DFT-PBEsol gives antipolar orthorhombic (Pbca) HfO2 with Sr on 3.12% of the cation sites and compensating vacancies on 1.56% of the O sites (clamped to the polar phase's (001) plane at -3% biaxial strain, in its own lowest orientation, one quasi-random Hf31SrO63 cell) (remark: not checked against measurements) a calculated band gap (counting any defect levels) of 4.14 eV. HSE06 on r²SCAN+rVV10 geometries predicts that wurtzite Al0.75Sc0.25N with Ge on 6.25% of the cation sites and compensating vacancies on 2.08% of the cation sites (stress-free, one quasi-random Al32Sc12Ge3N48 cell, uniform polarization reversal through the layered hexagonal structure) has a calculated band gap (at the transition state) of 3.28 eV. DD-PBE0 on r²SCAN+rVV10 geometries predicts that perovskite-type SrTiO3 co-doped on the Ti sublattice with 1 Al and 1 Ta per 4 formula units (lowest arrangement found, stress-free, space group P4/m) (remark: not checked against measurements) has a calculated band gap of 3.46 eV. hybrid DFT (HSE06) gives Sc-doped wurtzite GaN (50% of cations replaced), dopants in full columns along [0001] (stress-free, Ga24Sc24N48 cell) (remark: this method missed its lab check) a calculated band gap (counting any defect levels) of 3.98 eV. DFT (LDA) predicts that vacancy-compensated Mg-doped Pca2₁ ZrO2, Mg on 3.12% of cation sites and vacancies on 1.56% of O sites ((001) film at -3% biaxial strain, one quasi-random Zr31MgO63 cell) (remark: not checked against measurements) has a calculated band gap (counting any defect levels) of 3.59 eV. HSE06 on r²SCAN+rVV10 geometries predicts that layered-hexagonal GaN (constrained flat) with O at a 6.25% anion-site fraction and cation vacancies at a 2.08% cation-site fraction for charge balance (stress-free, Ga47N45O3 cell) (remark: this method missed its lab check) has a calculated band gap (counting any defect levels) of 2.82 eV. HSE06 on r²SCAN+rVV10 geometries gives perovskite SrTiO3 with 1 Zn for Ti and 1 O vacancy in 4 formula units (lowest arrangement found, stress-free, space group Cm) (remark: not checked against measurements; its symmetry isn't settled) a calculated band gap of 3.34 eV. DFT (LDA) gives tetragonal (P42/nmc) HfO2 with In on 12.5% of the cation sites and Nb on 12.5% of the cation sites (stress-free, one quasi-random Hf24In4Nb4O64 cell) (remark: not checked against measurements; the tetragonal cell is distorted, and is tetragonal only on average) a calculated band gap (counting any defect levels) of 3.13 eV. DD-PBE0 on r²SCAN+rVV10 geometries gives perovskite-type SrTiO3 ((111) film at +3% biaxial strain, space group Cc) (remark: not checked against measurements) a calculated band gap of 3.74 eV. r²SCAN+rVV10 gives monoclinic P21/c Hf0.5Zr0.5O2 with 9.38% cation-site Mn doping and 4.69% of O sites vacant for charge compensation (stress-free, one quasi-random Zr15Hf14Mn3O61 cell) (remark: not checked against measurements) a calculated band gap (counting any defect levels) of 1.75 eV. HSE06 on r²SCAN+rVV10 geometries predicts that Hf0.5Zr0.5O2:Si (Pca2₁, Si on 9.38% of cation sites) (stress-free, one quasi-random Zr15Hf14Si3O64 cell) (remark: not checked against measurements) has a calculated band gap (counting any defect levels) of 5.51 eV. DFT (LDA) gives Hf0.5Zr0.5O2 in the monoclinic P21/c phase with cation-site fractions of 12.5% La and 6.25% Si and a compensating O-site vacancy fraction of 3.12% (stress-free, one quasi-random Hf13Zr13La4Si2O62 cell) (remark: not checked against measurements) a calculated band gap (counting any defect levels) of 3.73 eV. HSE06 on r²SCAN+rVV10 geometries predicts that wurtzite AlN with Sc on 16.7% of the cation sites ((0001) film at 0% biaxial strain, one quasi-random Al40Sc8N48 cell) (remark: this method missed its lab check) has a calculated band gap (counting any defect levels) of 5.16 eV. hybrid DFT (HSE06) gives tetragonal (P42/nmc) Hf0.5Zr0.5O2 with Sn on 18.8% of the cation sites (stress-free, one quasi-random Hf13Zr13Sn6O64 cell) (remark: not checked against measurements; the tetragonal cell is distorted, and is tetragonal only on average) a calculated band gap (counting any defect levels) of 5.53 eV. HSE06 on r²SCAN+rVV10 geometries gives layered hexagonal (held flat) GaN with Mg on 12.5% of the cation sites and Ti on 12.5% of the cation sites (stress-free, one quasi-random Ga36Mg6Ti6N48 cell) (remark: this method missed its lab check) a calculated band gap (counting any defect levels) of 2.59 eV. DFT (LDA) predicts that cerium-doped ZrO2, monoclinic P21/c polymorph, 6.25% cation-site doping (clamped to the polar phase's (001) plane at 0% biaxial strain, in its own lowest orientation, one quasi-random Zr30Ce2O64 cell) (remark: not checked against measurements) has a calculated band gap (counting any defect levels) of 2.35 eV. HSE06 on r²SCAN+rVV10 geometries gives ZrO2 in the polar orthorhombic Pca2₁ phase with Y on 6.25% of the cation sublattice, layered by filling adjacent cation planes ⊥ b in turn, and charge-compensating vacancies on 1.56% of O sites (stress-free, Zr30Y2O63 cell, uniform polarization reversal with oxygen crossing the cation planes, through Pbcm) a calculated band gap (at the transition state) of 4.56 eV. r²SCAN+rVV10 gives polar orthorhombic (Pca21) HfO2 with Ce on 37.5% of the cation sites (stress-free, one quasi-random Hf20Ce12O64 cell) (remark: not checked against measurements; the polar phase is strongly distorted) a calculated band gap (counting any defect levels) of 2.20 eV. HSE06 on r²SCAN+rVV10 geometries gives the Ruddlesden-Popper phase Sr2TiO4 with 1 Pb substituted for Sr in a cell of 4 formula units (stress-free, space group Cm) (remark: not checked against measurements) a calculated band gap of 2.30 eV. DD-PBE0 on r²SCAN+rVV10 geometries predicts that Ruddlesden-Popper Sr4Ti3O10 ((001) film at +3% biaxial strain, space group Aea2) (remark: not checked against measurements; the Ruddlesden-Popper cell can't hold tilts that may lower it) has a calculated band gap of 3.99 eV. DFT (LDA) predicts that layered hexagonal (held flat) Al0.75Sc0.25N with Ga on 16.7% of the cation sites (clamped to the wurtzite phase's (0001) plane at +1% biaxial strain, one quasi-random Al28Sc12Ga8N48 cell) (remark: the same calculation in HSE06 missed its lab check) has a calculated band gap (counting any defect levels) of 1.73 eV. DFT-PBEsol predicts that monoclinic P21/c ZrO2 (clamped to the polar phase's (101) plane at -1% biaxial strain, in its own lowest orientation) (remark: not checked against measurements; the monoclinic phase is strongly distorted) has a calculated band gap of 4.29 eV. HSE06 on r²SCAN+rVV10 geometries predicts that zinc blende AlN with Zn on 6.25% of the cation sites and W on 2.08% of the cation sites (stress-free, one quasi-random Al44Zn3WN48 cell) (remark: this method missed its lab check) has a calculated band gap (counting any defect levels) of 3.05 eV. HSE06 on r²SCAN+rVV10 geometries predicts that the 180° DW on (11-20) in wurtzite-type LiI (the armchair inversion boundary, at +3% biaxial strain across the polar axis) (remark: not checked against measurements; small changes of the gap are unreliable) has a calculated band gap (of a single domain, on the supercell's k-mesh) of 5.17 eV, a calculated band gap (with the walls, on the supercell's k-mesh) of 5.15 eV, a valence band edge relative to a single domain's of 0.02 eV and a conduction band edge relative to a single domain's of 0.00 eV.